Simulation summary

Calculations on an O atom (bonded to 1 In, 1 Ga and 2 Zn; to 1 In, 1 Ga and 1 Zn without the defect; 2.57 Å from the defect) at interstitial H (charge -1; as a hydroxyl; nearest metals Ga at 2.4 Å, In at 2.6 Å, Ga at 2.6 Å, In at 3.0 Å and Zn at 3.1 Å) in amorphous indium gallium zinc oxide with an atomic ratio of In:Ga:Zn = 2:3:1 with DFT-r2SCAN (remark: such values missed their lab check; a learned potential made the glass; metals trap two of the electrons, and in HSE06 such forms are almost never as stable as charge +1) yield an electric quadrupole coupling constant C_Q of the O-17 nucleus of -1.64 MHz and an asymmetry parameter of the nuclear quadrupole interaction of 0.72. With DD-PBE0 + transition-state theory with r2SCAN prefactors, we obtain for H at an interstitial site in amorphous In-Ga-Zn oxide (In:Ga:Zn = 1:3:2 at. ratio) (remark: a learned potential made the glass; the activation energy is too high, to judge by measurements) a σEa of the defect diffusion coefficient over samples, charge +1, 100 to 400 °C of 0.21 eV. Calculations on the etch step *MgBr + HBr(g) → *MgBr-Br + H (on 1 O) (HBr splitting its H-Br bond; once the site has reacted with 1 HBr) on (100) face of MgO with no preadsorbed species (1.41 nm² surface cell) with HSE06-D3(BJ)//r2SCAN+rVV10 yield a computed initial thin-slab band gap including surface states of 4.48 eV, a highest occupied level of the slab relative to the vacuum level before reaction of -6.69 eV and a vacuum-aligned LUMO level of the starting slab of -2.21 eV. With DFT-r2SCAN, we obtain for Al on Zr's site next to C on O's site in monoclinic ZrO2 (space group P21/c) (charge +3, at a 3-fold site of O, C1 symmetry, local vibrational mode: the 2nd highest of 3, mainly a stretch of O-C) (remark: its lab check passed, but had no case like this) a harmonic isotope shift ν(¹³C) − ν(¹²C) for substitution of the defect C atom of -33.5 cm^-1 and a change in harmonic vibrational frequency on ¹⁸O labelling of one ¹⁶O lying 1.31 Å from the C of the defect of -21.2 cm^-1. With DFT-PBEsol, we obtain for a Ge_Ga center in zinc-blende GaSb (q = +1) (remark: the host's gap nearly or wholly closes in this functional) a Ge–Sb stretching force constant for the 4 nearest Sb neighbors of 5.2 eV/Å². With HISS, we obtain for Be on Al's site next to a vacancy of Al in wurtzite AlN (space group P63mc) (net spin 0 μB at charge 0 and 1 μB at charge -1) (remark: the spin is unsure; may be a broken-symmetry spin state; such values missed their lab check) a reorganisation energy λ for q = 0, starting at the q = -1 equilibrium geometry of 0.89 eV, a HR factor, q = 0, starting at the q = -1 geometry of 14, a ħω_eff, charge state q = 0, along the 0/-1 configuration coordinate of 58 meV, a reorganisation energy λ for q = -1, starting at the q = 0 equilibrium geometry of 0.76 eV, a HR factor, q = -1, starting at the q = 0 geometry of 11 and a ħω_eff, charge state q = -1, along the 0/-1 configuration coordinate of 58 meV. Calculations on the reaction AlH(CH3)2* → AlH(CH3)* + CH3* on Al/Ni-terminated NiAl(110) precovered with 8.5 CO per nm² (0.94 nm² cell) with r2SCAN+rVV10//rev-vdW-DF2 (remark: the same calculation in rev-vdW-DF2 missed its lab check on clean surfaces' barriers; the layer rearranges into a higher form than its reference, and a lower one may exist) yield a reverse activation barrier from the separately adsorbed products of 0.19 eV. Calculations on the O_Se–V_Se center in 2H-WSe2 (2H phase, at the experimental lattice parameters, q = 0) with DFT-r2SCAN yield a ⟨q_Bader⟩ over 3 W atoms at 1.7 Å from the defect centre of 1.11 e, a ⟨q_Bader⟩ over 6 Se atoms at 3.5 Å from the defect centre of -0.56 e and a ⟨q_Bader⟩ over 6 Se atoms at 3.7 Å from the defect centre of -0.53 e. With scalar-relativistic r2SCAN, we obtain for an isolated pair of neutral Nb and Ag atoms (lowest electronic state found, classical scattering by the repulsive part of the potential, Nb striking Ag at rest, by laboratory energy) (remark: not checked against measurements) a nuclear stopping cross section at 186 eV of 445 eV Å², a nuclear stopping cross section at 558 eV of 861 eV Å², a nuclear stopping cross section at 1861 eV of 1670 eV Å² and a nuclear stopping cross section at 5584 eV of 2690 eV Å². With B3LYP-D4/C-PCM, we obtain for the intermediate in the aqueous cleavage of the Si-Si bond of Si(OH)3-SiH3 (a cluster model of silicon) by HF2⁻ (6 further explicit waters, etchant at 1 mol/L, associative path; at this point: adduct) a length of the Si–Si bond to the leaving group of 2.352 Å, a length of the new Si-F bond of 1.791 Å and an angle subtended at the central atom by the added group and the leaving group of 85 deg. Calculations on the gas-phase ion-pair formation e⁻ + FeCpH(CO)2 → FeH(CO)2⁺ + Cp⁻ + e⁻ with B2GP-PLYP-D3(BJ)//ωB97X-D3(BJ) (remark: not checked against measurements; a ground state's spin is unsure; spin-contaminated; a structure keeps a stray imaginary mode) yield an Eth (thermochemical, 0 K) of 10.78 eV. Calculations on the reaction O-H* + HBpin → O-B(pin)* + H2 (HBpin = pinacolborane) on a-SiO2 with a surface OH coverage of 4.1 per nm² (lateral cell area 1.45 nm², under 10 Pa of gas) with transition-state theory on optB88-vdW//r2SCAN+rVV10 (remark: r2SCAN+rVV10 missed its lab check on sticking probabilities; one patch of a glass that a learned potential made; the slab has a lower form) yield a log10 of the net turnover frequency in s⁻¹ at 150 °C, neglecting competing reactions of -4.7, a log10 of the net turnover frequency in s⁻¹ at 250 °C, neglecting competing reactions of -3.8, a log10 of the net turnover frequency in s⁻¹ at 350 °C, neglecting competing reactions of -3.5 and a log10 of the net turnover frequency in s⁻¹ at 450 °C, neglecting competing reactions of -3.3. Calculations on electron-impact cracking of CF3CHF gas to CF3⁺ + CHF + 2e⁻ (parent molecule: 1,2,2,2-tetrafluoroethyl radical) with r2SCAN-D4//ωB97X-D3(BJ) (remark: not checked against measurements) yield an Eth (thermochemical, 0 K) of 13.09 eV. Calculations on Si randomly substituted for Mo in Mo (space group Im-3m) (12.0 defects per 100 lattice sites) with r2SCAN on PBEsol geometries yield a g(EF), electronic density of states per atom at the Fermi level of 0.53 states/(eV atom). With a collision-limit estimate on r2SCAN-D4//PBE0-D3(BJ), we obtain for the gas-phase reaction Fe(chd)(CO)3 → Fe(CO)3 + chd (chd: 1,3-cyclohexadiene) (remark: not checked against measurements) an upper bound on log10(k∞/s⁻¹) at 200 °C of -7.7, an upper bound on log10(k∞/s⁻¹) at 300 °C of -2.6 and an upper bound on log10(k∞/s⁻¹) at 400 °C of 1.0. With PBE0-D3(BJ)//ωB97X-D3(BJ), we obtain for gaseous FeH(CO)2 (name: dicarbonylhydridoiron) (remark: not checked against measurements; a ground state's spin is unsure; a structure keeps a stray imaginary mode) an ionization energy (adiabatic) of 7.45 eV. Calculations on InSb (space group F-43m) (under uniaxial tension along [111], all other stress components relaxed) with DFT-r2SCAN yield an elastic strain energy per atom under a tensile strain of 1% of 0.8 meV atom⁻¹, an elastic strain energy per atom under a tensile strain of 2.5% of 4.9 meV atom⁻¹, an elastic strain energy per atom under a tensile strain of 5% of 19.2 meV atom⁻¹, an elastic strain energy per atom under a tensile strain of 7.5% of 42.0 meV atom⁻¹, an elastic strain energy per atom under a tensile strain of 10% of 72.3 meV atom⁻¹ and an elastic strain energy per atom under a tensile strain of 12.5% of 108.5 meV atom⁻¹. Calculations on the reaction of H2SO4 with In(OH)2(H2O)–AsH2 (model compound for InAs) that cleaves the In–As linkage in aqueous solution (1 M pre-complexed etchant, +3 explicit H2O, new metal-ligand bond forms first) with ωB97M-V/SMD//B3LYP-D4 (remark: this method missed its lab check; no saddle was found, so a constrained structure stands in for it; includes the metal's uptake of water; the metal may hold too few waters) yield an electronic energy of TS4 (In–As bond cleavage) relative to the separated reactants of -72.9 kJ mol⁻¹. Calculations on EtOH adsorbed on Si0.5Ge0.5(100), with OH on each dimer's Si and H on its Ge, on alternate sides of the row (coverage 0.82 per nm², intact) with r2SCAN+rVV10 (remark: one random arrangement of the alloy) yield an adsorbate charge state from Bader charge analysis (net charge, electron gain negative) of 0.01 e and a VL shift upon adsorption of -0.14 eV. With DFT-r2SCAN, we obtain for the 60° perfect dislocation in ZnSe (space group F-43m) (b = 1/2⟨110⟩, line direction ⟨110⟩, slip plane (111), lowest-energy core found, periodic dislocation dipole, core separation 19 Å) (remark: not checked against measurements; the cell has little or no gap, so it may not be converged; a split core, whose energy depends on the cell) an E_core + Eel per unit length, mean of Se and Zn cores of 0.765 eV/Å. Calculations on BHF(ads) → BF(ads) + H(ads) on the Pt(111) surface with r2SCAN+rVV10//rev-vdW-DF2 (remark: the same calculation in rev-vdW-DF2 missed its lab check; the saddle is mainly another motion than the bond's breaking) yield an activation energy from the adsorbed reactant of 0.05 eV. With LAK on r2SCAN geometries, we obtain for an In atom (bonded to 6 O; to 7 O without the defect; 2.37 Å from the defect) at an O vacancy holding one H (charge -1; as H on metal; the missing O was bonded to 3 In and 1 Zn; nearest metals Ga at 1.6 Å, In at 1.7 Å, In at 2.4 Å, Zn at 3.0 Å and In at 3.6 Å) in amorphous indium gallium zinc oxide with an atomic ratio of In:Ga:Zn = 2:1:1 (remark: such values missed their lab check, which had only other elements; a learned potential made the glass; metals trap two of the electrons, and in HSE06 such forms are almost never as stable as charge +1) a ¹¹⁵In nuclear quadrupole coupling constant (C_Q) of 175 MHz. Calculations on an anatase TiO2 supercell of 12 formula units with 2 Ti replaced by Ga and 1 O vacancy (lowest-energy configuration in the search, zero-stress geometry, symmetry C2/m, a ≤ b along the parent anatase axes) with PBEsol on r2SCAN+rVV10 geometries (remark: not checked against measurements) yield a site-averaged aa component of the O Born effective charge tensor of -2.99 e, a mean O BEC along b of -2.77 e and a mean Born effective charge Z*cc of O of -2.72 e. With transition-state theory on r2SCAN+rVV10, we obtain for one HCl molecule in fluorosilicate glass (SiOF) with 7% F (modelled as Si36F8O68) (at one cell's bottleneck, in a ring of 7 Si and 7 O atoms, centred 2.02 Å from the nearest atom of the undisturbed glass, closest contact H to O 1.80 Å) (remark: not checked against measurements; the glass is a bond-switching model; uncertain by an order of magnitude or more; a real film may be far more permeable) a log₁₀[P/(mol m⁻¹ s⁻¹ Pa⁻¹)] (that cell, dilute gas, 200 °C) of -24.9, a log₁₀[P/(mol m⁻¹ s⁻¹ Pa⁻¹)] (that cell, dilute gas, 400 °C) of -22.1 and a log₁₀[P/(mol m⁻¹ s⁻¹ Pa⁻¹)] (that cell, dilute gas, 900 °C) of -19.1. Calculations on a free-standing [100] nanowire (d = 0.75 nm) of Cu (space group Fm-3m) (periodic cell of 14 atoms, current parallel to the wire, at 300 K) with DFT-r2SCAN (remark: not checked against measurements) yield a G_ball (ΔEF = -0.2 eV) of 4.28 G₀, a G_ball (ΔEF = -0.1 eV) of 5.71 G₀, a G_ball (ΔEF = +0.1 eV) of 7.89 G₀ and a G_ball (ΔEF = +0.2 eV) of 7.74 G₀. With harmonic transition-state theory on RPBE//rev-vdW-DF2, we obtain for the reaction CHC* → CH* + C* on Co/Si-terminated CoSi(100) precovered with 12.8 Si per nm² (1.17 nm² cell) (remark: the barrier may be too high, as the path starts above the reactants' lowest state) a log10 of the rate constant of the forward reaction in s⁻¹ at 200 °C of 1.2, a log10 of the rate constant of the forward reaction in s⁻¹ at 300 °C of 3.4 and a log10 of the rate constant of the forward reaction in s⁻¹ at 400 °C of 4.9. Calculations on the reaction Al(CH3)* + 2 F* → Al vacancy + AlF2(CH3)(g) at a top Al atom (originally bonded to 5 F) on amorphous form of AlF3 (1.39 nm² surface cell) with rev-vdW-DF2//r2SCAN+rVV10 (remark: not checked against measurements; one site of one small amorphous model) yield an etch product desorption energy of 3.54 eV. Calculations on an In atom (bonded to 5 O at 2.08 to 2.21 Å) (the highest in coupling of 3 such) in amorphous-phase In2O3 (pristine structure from quench run 1) with LAK on r2SCAN geometries (remark: such values missed their lab check, which had only other elements; a learned potential made the glass) yield a ¹¹⁵In nuclear quadrupole coupling constant (C_Q) of 182 MHz. With DFT-PBEsol, we obtain for a 4-atom W cluster on TiN(111), with a full layer of O in the places of the next N, and H on one O in three (without surface reaction) (remark: the same calculation in r2SCAN+rVV10 missed its lab check; a much lower form may have been missed; rests on an intact structure that is metastable against reacting with the surface; the flat form may be barely stable, or a saddle; an idealized termination) an energy of the heaped or upright form less the flat-lying form of -4.55 eV. Calculations on In-site-doped InAs (F-43m) with 2.8×10²⁰ Si atoms per cm³ (1.56% of that sublattice) (periodically arranged neutral impurities, cell dimensions from r2SCAN+rVV10 for the undoped crystal, no spin-orbit interaction) with LAK on r2SCAN geometries (remark: not checked against measurements; the sampled k-points may miss some valleys) yield an EF relative to the CB edge (undoped host, equal number of excess electrons, jellium countercharge) of 1.072 eV. Calculations on a surface Hf atom (bonded to 6 O, and to O of the adsorbate; 1.8 Å below the adsorbate-free surface's top heavy atom; one of 2 alike) beside reacted CF3COOH (split into C2F3O2 (on Hf) and H (on O)) on hydroxylated monoclinic HfO2(-111), with 2.3 terminal OH and 2.3 bridging OH per nm² (coverage 0.76 per nm²) with PBEsol ΔSCF on r2SCAN+rVV10 geometries (remark: its lab check passed, but had no case like this; its calibration, in a metal, may not carry over; other products may be lower; less sure for a transition metal in a compound) yield a Hf 4f7/2 BE (vs. E_vac of the adsorbate-free surface, one-point calibration to experiment) of 21.12 eV. Calculations on a single Mo atom on free-standing 1H-MoS2 monolayer with a double O_S substitution at one S column with HSE06+rVV10 on r2SCAN+rVV10 geometries (remark: not checked against measurements; assumes that the spin changes freely) yield a permeation barrier across the sheet, referenced to the lowest-energy site of 3.49 eV.